Simulation summary

Pb3MgS4 in C2/m by PBEsol => formation energy -0.76 eV per atom